{"compound": "monoclinic AuGeAs2", "space_group": "C2/m", "system": "+1.5% biaxial strain in the (010) plane", "method": "MVS", "density of states N(E) averaged over approximately EF ± 0.2 eV [states/eV per atom]": 0.311, "avg. Fermi velocity vF [10⁵ m/s]": 9.243}
{"compound": "rhombohedral MoV2C2", "space_group": "R-3m", "method": "r²SCAN", "density [g/cc]": 6.875, "mean nearest-neighbour distance [angstrom]": 2.034, "lattice parameter along the a axis [angstrom]": 2.987, "c-axis lattice parameter [angstrom]": 20.81, "avg. NN distance at the Mo site (6 neighbors) [angstrom]": 2.190}
{"compound": "rhombohedral Sb2ScAlO6", "space_group": "R3m", "method": "PET-MAD-S 1.6 (machine-learned potential)", "mean atomic volume [Å^3/atom]": 13.0}
{"compound": "Mg3Pt2AuGa3", "space_group": "P-62m", "method": "GGA-PBEsol", "remark": "doubtful", "density of states N(E) averaged over approximately EF ± 0.2 eV [states/eV per atom]": 0.354}
{"compound": "tetragonal Co2HfGa", "space_group": "P4/mmm", "system": "+3% biaxial strain in the (001) plane, other dimensions held", "method": "r²SCAN", "density of states N(E) averaged over approximately EF ± 0.2 eV [states/eV per atom]": 0.808, "avg. Fermi velocity vF [10⁵ m/s]": 2.666, "strain energy per atom [meV/atom]": 28.38, "avg. in-plane stress (+ = tension) [GPa]": 10.49}
{"compound": "orthorhombic W2Ru", "space_group": "Cmmm", "method": "HSE", "theoretical Eg [eV]": 0.00}
{"compound": "4H-tin(IV) sulfide", "method": "PBEsol on HSE06 bands + SOC", "spherically averaged electron mobility μn (300 K) [cm²/(V s)]": 91.58, "μe,ab (300 K) [cm²/(V s)]": 99.68, "electron mobility parallel to c at room temperature [cm²/(V s)]": 75.39, "experiment": "SnS2 (P-3m1): electron mobility 50 cm²/(V s) (single crystal), electron mobility 46 cm²/(V s) (single crystal, 298 K, n-type, vapor transport, annealed 500 C in <1 atm sulfur)"}
{"compound": "Ta2Nb2Pt", "space_group": "Cm", "system": "+1.2% uniaxial strain along [010]", "method": "BEEF-vdW", "theoretical Eg [eV]": 0.00}